[DFT-PBEsol] chromium(III) oxychloride, neutral missing Cl atom in a sheet, 24-atom cell: net spin moment of the cell = 25 μB, largest spin moment on one atom = 2.981 μB